DFT results

Task: estimate the DFT-r2SCAN result for Cr3Si-type NiV3.
Answer: total magnetic moment per atom 0.00 μB/atom

Task: estimate the r²SCAN+rVV10 result for Tl2GeS3 (P-1).
Answer: total magnetic moment per atom 0.00 μB/atom

Task: estimate the r²SCAN+rVV10 result for Ra2CsBr5 (#140).
Answer: total magnetic moment per atom 0.00 μB/atom

Q: What does DFT-r2SCAN give for BiCaNa3O5 (#2)?
A: The total magnetic moment per atom is 0.00 μB/atom.

Task: estimate the r²SCANh result for Al4InP5 (#82).
Answer: total magnetic moment per atom 0.00 μB/atom

Q: What does DFT-r2SCAN give for SnCdSr (#186)?
A: The total magnetic moment per atom is 0.00 μB/atom.

Q: What does DFT-PBE give for Sn5Rh9Fe6 (#82)?
A: The total magnetic moment per atom is 1.03 μB/atom.

Task: estimate the DFT-r2SCAN result for AgPdMg (#164).
Answer: total magnetic moment per atom 0.00 μB/atom

Q: What does r²SCAN+U give for Cr3Fe2O12 (#155)?
A: The total magnetic moment per atom is 0.00 μB/atom.

Task: estimate the r²SCAN+rVV10 result for PbFrI3 (#62).
Answer: total magnetic moment per atom 0.00 μB/atom

Task: estimate the DFT-PBE result for ZrBr (#166).
Answer: total magnetic moment per atom 0.00 μB/atom

Q: What does DFT-r2SCAN give for TaGaAl2 (I4/mmm)?
A: The total magnetic moment per atom is 0.00 μB/atom.

Q: What does DFT-r2SCAN give for SnTlTe2 (#121)?
A: The total magnetic moment per atom is 0.00 μB/atom.

Task: estimate the DFT-HSE06 result for ZnLuAsO (#129).
Answer: total magnetic moment per atom 0.00 μB/atom

Q: What does DFT-r2SCAN give for BaTeS3 (#62)?
A: The total magnetic moment per atom is 0.00 μB/atom.

Q: What does DFT-r2SCAN give for Cu2MgSm2 (#127) (remark: 4f moments left out)?
A: The total magnetic moment per atom is 0.00 μB/atom.

Q: What does r²SCAN+D4 give for NS2F10As (#4)?
A: The total magnetic moment per atom is 0.00 μB/atom.

Task: estimate the DFT-r2SCAN result for GaLaGe (#109).
Answer: total magnetic moment per atom 0.00 μB/atom

Q: What does r²SCAN+rVV10 give for CaFe2O4-type La2BaO4?
A: The total magnetic moment per atom is 0.00 μB/atom.

Q: What does DFT-r2SCAN give for SrNa4SI4 (#139)?
A: The total magnetic moment per atom is 0.00 μB/atom.

Task: estimate the r²SCAN+rVV10 result for Au2ICl (Amm2).
Answer: total magnetic moment per atom 0.00 μB/atom

Q: What does r²SCAN+U give for Mo2Fe5Li3O10 (#2)?
A: The total magnetic moment per atom is 0.00 μB/atom.

Q: What does r²SCAN+U give for MnO2 (#147) (remark: the magnetic order is undecided)?
A: The total magnetic moment per atom is 1.00 μB/atom.

Q: What does PBE+U give for FeCsO2 (#92)?
A: The total magnetic moment per atom is 0.00 μB/atom.